crystal; case; theory; remark; result
chain-C6 adsorbed on Mo(321); chain-C6: a chain of bare carbon atoms; rev-vdW-DF2; -; "nearest surface Mo distance from adsorbate C 2.12 angstrom; longest C–C bond in the adsorbed species 1.51 angstrom"
CH2OH adsorbed on Mo/N-terminated β-Mo2N(001); -; rev-vdW-DF2; the program warned about an electronic state; "nearest surface Mo distance from adsorbate C 2.22 angstrom; nearest surface Mo distance from adsorbate O 2.22 angstrom; d(C–H) in the adsorbate 1.10 angstrom; d(C–O) in the adsorbate 1.50 angstrom; d(O–H) in the adsorbate 0.97 angstrom"
ring fragment cyclo[CCCHCHCHCH] adsorbed on the Si-terminated Mo3Si(110) facet; -; rev-vdW-DF2; -; "nearest surface Mo distance from adsorbate C 2.17 angstrom; nearest surface Si distance from adsorbate C 1.90 angstrom; longest C–C bond in the adsorbed species 1.44 angstrom"
CH3CHCH adsorbed on Si-terminated Mo5Si3(110); -; rev-vdW-DF2; -; "nearest surface Mo distance from adsorbate C 2.12 angstrom; d(C–H) in the adsorbate 1.10 angstrom; longest C–C bond in the adsorbed species 1.50 angstrom"